DFT results

## an O dangling bond (backed by one Si) with added H near the interface of SiO2 on Si0.75Ge0.25(110) strained to Si, 5.8 Å into the amorphous SiO2 from interface 1
DFT-HSE06 results
remark: one site in one model
net spin magnetic moment in charge state 0: 0.00 μB

## an O vacancy with added 2 H near the interface of nitrided SiO2 on the polar faces of 4H-SiC, 0.9 Å into the amorphous SiO2 from interface 1, the Si face, (0001), of 4H-SiC against nitrided SiO2
DFT-HSE06 results
remark: one site in one model
net spin magnetic moment in charge state +2: 0.00 μB